Simulation summary

O3-adsorbed hydroxylated bixbyite In2O3 (111) surface, 3.4 bridging OH groups/nm² (intact molecule, surface coverage 0.56 nm^-2) was studied in r²SCAN+rVV10, where its shortest bond from adsorbate O to surface In equals 2.40 Å and its largest change in O-O bond length on adsorption equals 0.052 Å.

H2O2 on clean InP(110) (intact molecule, surface coverage 0.68 nm^-2) was studied in r²SCAN+rVV10 (remark: at best metastable, as a reacted form is lower in r2SCAN+rVV10), where its shortest bond from adsorbate O to surface In equals 2.36 Å, its largest change in O-H bond length on adsorption equals 0.023 Å and its largest change in O-O bond length on adsorption equals -0.006 Å.